Computed values

Task: estimate the PBEsol ΔSCF on HSE06 geometries result for an added F atom (bonded to 1 Si at 1.59 Å; 0.9 Å into the amorphous SiO2 from the Si/SiO2 interface at the channel's lower face) at a Si dangling bond (backed by two Si and one O) with added F (charge 0; 0.2 Å into the amorphous SiO2 from the Si/SiO2 interface at the channel's lower face) in a stack of Si(001) channel with La-doped HfO2/SiO2 as gate dielectric (remark: atoms' shifts narrowly missed their lab check; one small model of the interface).
Answer: Si-VBM-referenced F 1s binding energy Eb with single-line calibration to experiment 685.66 eV

Task: estimate the LC-ωPBE-D3(BJ)/SMD//B3LYP-D4 result for the aqueous cleavage of the Al-N bond of Al(OH)2(H2O)-NH2 (a cluster model of AlN) by HF (3 further explicit waters, etchant at 1 mol/L, a path on which the metal first binds the new group) (remark: this method missed its lab check; the metal has fewer neighbors than in many solids, so may react far more easily than its film; the metal may hold too few waters; ωB97M-V's barriers on metals are below measured ones).
Answer: ΔG‡ at 25 °C (maximum rise in G from the reactants or any prior minimum) 35.7 kJ/mol and base-10 logarithm of the per-bond Eyring rate in s⁻¹ at 25 °C and an etchant concentration of 1 mol L⁻¹ 6.5

Q: What does r²SCAN give for SiGe (F-43m) at a substitutional Zn doping level of 3.7×10²⁰ cm⁻³ (Si-site dopant fraction x = 1.56%) (ordered alloy, periodic array of neutral dopants, at the undoped r2SCAN lattice, no spin-orbit coupling) (remark: not checked against measurements)?
A: The free-hole-to-acceptor ratio p/NA is 2.

Q: What does HSE give for a S_O center in zinc(II) oxide (net spin 0 μB at charge +2 and 1 μB at charge +1) (remark: one charge is never the lowest (negative U); from an extrapolated curve; such values missed their lab check)?
A: The energy released on relaxing charge state +2 from the equilibrium geometry of charge state +1 to its own is 2.41 eV and the energy released on relaxing charge state +1 from the equilibrium geometry of charge state +2 to its own is 2.85 eV.

Task: estimate the rev-vdW-DF2 result for an ordered monolayer of the alcohol C10H5F17O (R-OH → RO* + ½ H2, R = 1H,1H,2H,2H-perfluorodecyl) on bare Ni(111) (2.4 molecules per nm², 1 per cell).
Answer: count of tail torsion angles in the gauche state 0 per cell, number of adsorbate–surface bonds averaged over the molecules 3 per molecule and average O–Ni bond length (molecule–surface) 1.96 Å

Task: estimate the r2SCAN + defect scattering theory result for the rearranged defect that began as Cl on Ir's site in Al3Ir (P63/mmc) (remark: not checked against measurements; the lattice has imaginary phonons in one or more functionals; may not be converged with the cell's size; a host atom left its site as it relaxed; may depend on the cell's size).
Answer: Tr(Δρ0)/(3c) (c → 0) 168 μΩ cm per at.%, a-axis residual resistivity per atomic percent in the dilute limit 162 μΩ cm per at.% and residual resistivity increase per at.% of defects along [001], dilute limit 179 μΩ cm per at.%

Q: What does r2SCAN ΔSCF on r2SCAN+rVV10 geometries give for a surface O atom (bonded to O and 3 La; 1.4 Å below the adsorbate-free surface's top heavy atom) beside reacted ClF3 (split into ClF (on La) and 2 × F (on La)) on clean (0001) surface of hexagonal La2O3 (coverage 0.83 per nm²) (remark: its lab check passed, but had no case like this; the substrate's O line converged slowly; other products may be lower; a little less sure, as it converged slowly)?
A: The O 1s relative binding energy (substrate line set to zero) is 3.01 eV and the ΔBE_final(O 1s) vs. substrate peak is 0.41 eV.

Task: estimate the transition-state theory with Eckart tunneling on PW6B95-D3(BJ)//ωB97X-D3(BJ) result for the gas-phase oxidative addition Ru(C2H5)Cp(CO) + PH3 → RuH(C2H5)(PH2)Cp(CO) (remark: the same calculation in ωB97M-V missed its lab check on rates; overstated, as the saddle lies below the reactants; may be far slower at low pressure).
Answer: log₁₀[k∞(100 °C)/(cm³ molec⁻¹ s⁻¹)] -14.5, log₁₀[k∞(200 °C)/(cm³ molec⁻¹ s⁻¹)] -14.3, log₁₀[k∞(300 °C)/(cm³ molec⁻¹ s⁻¹)] -14.2 and log₁₀[k∞(400 °C)/(cm³ molec⁻¹ s⁻¹)] -14.0

Q: What does HSE06-D3(BJ)//r2SCAN+rVV10 with a ωB97M-V cluster correction give for the reaction N-H* + Al2Me6 → N-Al2Me5* + CH4 (first ligand exchange) on β-Si3N4(0001) functionalized with 6.0 NH2 and 6.0 NH per square nanometer (1.50 nm² cell) (remark: not checked against measurements)?
A: The reaction energy with reactants and products at infinite separation is -0.87 eV, the reaction energy from isolated reactants to adsorbed products (before desorption) is -1.08 eV and the energy required to desorb the gaseous product is 0.21 eV.

Q: What does HSE give for the (N_O + W_Hf) complex in hafnium zirconate (No. 7) (polar orthorhombic phase, Hf and Zr in alternate (001) planes, charge -1, spin 1, on the O site with 2 Hf and 2 Zr at a mean 2.19 Å, about C1 symmetry, nucleus: W with 1 N at 2.05 Å and 6 O at 2.06 to 2.30 Å, part of the defect and with the most spin) (remark: transition-metal guests' couplings missed their lab check; much of the isotropic part may be the PAW potential's error; the PAW potential made test molecules' isotropic parts too large; the orbital term is left out, and may be large; the isotropic part lacks core polarization; in a test radical the isotropic part was over 25% off the all-electron value)?
A: The ¹⁸³W isotropic hyperfine coupling constant is -181 MHz.

Task: estimate the harmonic transition-state theory on r2SCAN+rVV10//rev-vdW-DF2 result for the reaction Al(C2H5)3I* → Al(C2H5)3* + I* on Al-terminated D023-ZrAl3(110) (remark: the same calculation in rev-vdW-DF2 missed its lab check on barriers; only an estimate, as no saddle converged).
Answer: base-10 logarithm of the forward reaction rate constant in s⁻¹ at 200 °C 4.7, base-10 logarithm of the forward reaction rate constant in s⁻¹ at 300 °C 6.1, base-10 logarithm of the forward reaction rate constant in s⁻¹ at 400 °C 7.0 and log10 of the reverse reaction rate per site in s⁻¹ at unit coverages and 300 °C 1.3

Task: estimate the r²SCAN result for Zn-substituted InAlP2 (P-4m2, 12.5% of the In sublattice, dopant concentration 1.4×10²¹ cm⁻³) (ordered alloy, periodic array of neutral dopants, at the undoped r2SCAN lattice, no spin-orbit coupling) (remark: not checked against measurements).
Answer: free-hole-to-acceptor ratio p/NA 1

Task: estimate the r2SCAN-D4//ωB97X-D3(BJ) result for the electron-induced gas-phase heterolytic cleavage of TaCl4(NiPr2) to TaCl4⁻ and NiPr2⁺ with rearrangement of the cation (remark: not checked against measurements; a ground state's spin is unsure).
Answer: thermodynamic energy threshold E_thr at 0 K 6.18 eV

Q: What does DD-RSH-CAM give for a Li_Zn center in orthorhombic MgZnO2 (magnesium zinc oxide) (No. 26) (an ordered alloy) (remark: a further charge may be stable; this method missed its lab check)?
A: The most positive stable charge is 1 e and the q_min (lowest stable charge state) is -1 e.

Task: estimate the RPBE on rescaled r2SCAN geometries result for a suspended (110)-oriented film, 2.34 nm in thickness, of cubic purple gold (No. 225) (11 atomic layers, 300 K, current along [001]) (remark: not checked against measurements).
Answer: width-normalised Sharvin conductance GSh/W 17.1 G₀/nm, ballistic Landauer conductance per cross-sectional area G/A 0.558 ×10¹⁵ S/m², area-normalized ballistic conductance relative to bulk 0.768 and (σ/τ)/(σ/τ)_bulk at equal constant τ 0.544

Task: estimate the r2SCAN+rVV10 result for an individual hydrogen adatom on the surface of monolayer 1T-SnS2 (remark: not checked against measurements; may depend on the cell and k-mesh).
Answer: ΔE_ads from the free atom (negative = exothermic) -1.398 eV

Task: estimate the LDA result for 1L-Al2Se3 (α-In2Se3 type) (in a form with sixfold metals and the middle anion centred (AbCaB), on its own relaxed lattice) (remark: not checked against measurements).
Answer: energy relative to the polar form 56.21 meV per 5-atom cell

Q: What does harmonic transition-state theory on RPBE//rev-vdW-DF2 give for SiCl3F* → SiCl2F* + Cl* on the Si/Ti-terminated C54-TiSi2(131) surface (lattice parameters a < b < c) (remark: the reactant is unbound in this method, so this means little)?
A: The base-10 logarithm of the forward reaction rate constant in s⁻¹ at 200 °C is 9.8, the base-10 logarithm of the forward reaction rate constant in s⁻¹ at 300 °C is 10.3 and the base-10 logarithm of the forward reaction rate constant in s⁻¹ at 400 °C is 10.7.

Task: estimate the r²SCAN result for the (O_As + Si_Al) complex in aluminium arsenide (charge 0, C3v symmetry, local vibrational mode: the 6th highest of 8, mostly of atoms other than the defect's O and Si, in a phonon gap) (remark: its lab check passed, but had no case like this).
Answer: harm. freq. 288 cm⁻¹

Task: estimate the RPBE on r2SCAN geometries result for tin diffusion by exchange with a vacancy in cubic rhodium aluminide (No. 221) (on Al's site, paired with a vacancy of Al) (remark: the same calculation in r2SCAN missed its lab check).
Answer: activation energy for diffusion with a frozen-in vacancy concentration 1.61 eV

Task: estimate the HSE06-D3//r2SCAN+rVV10 result for ZnEt2 adsorbed on Ge(110), with one H on each top Ge atom (coverage 0.74 per nm², intact) (remark: not checked against measurements).
Answer: energy of adsorption, negative when adsorption is favorable -0.55 eV

Task: estimate the r2SCAN+rVV10 on rescaled rev-vdW-DF2 geometries result for outward boron transport at the (111)-oriented molybdenum surface (1.9 B atoms/nm², from its most stable site up to 2.15 Å deep to that on the surface) (remark: not checked against measurements; a host atom moved far off its site; a whole plane shifted sideways, so it may depend on the slab's size).
Answer: Ea (overall, without ZPE) 1.57 eV

Task: estimate the GGA-PBEsol result for cubic cadmium(II) telluride (No. 216) (in compression along [100], other stresses relaxed) (remark: past the first instability in r2SCAN).
Answer: compressive Cauchy stress at a compressive strain of 30% 2.82 GPa

Task: estimate the LC-ωPBE-D3(BJ)/SMD//B3LYP-D4 result for the aqueous reaction Si(OH)2(OSiH3)(C(CH3)3) + H3PO4 → Si(OH)2(C(CH3)3)(OP(O)(OH)2) + SiH3(OH) (undissociated molecules at 1 mol/L in pure water, no explicit solvent) (remark: checked against only a few measurements).
Answer: free energy of reaction ΔGr (T = 25 °C) 6.4 kJ/mol